compound  space group  method  E_f [eV/atom]
RbNa2GeF8  P2/m  r2SCAN  -2.69
Mn2AuBr8  C2/m  r2SCAN+U+rVV10  -0.66
WNi6Rh  I4/mmm  r2SCAN  0.00
SrCoGa4  Pmma  r2SCAN  -0.35
Ba2YScTe5  Cmc2_1  r2SCAN+rVV10  -1.79
Cs2LuF5  C2/m  r2SCAN  -3.71
Cs4TeO5  I4  r2SCAN  -1.54
Y2Pd3Ga9  C2/c  r2SCAN  -0.62
Ag2Al3  Immm  r2SCAN  -0.01
BaPd8P2  C2/m  r2SCAN  -0.59
TiMoPd6  Pmm2  r2SCAN  -0.34
SrLaPSe  R3m  r2SCAN+rVV10  -2.04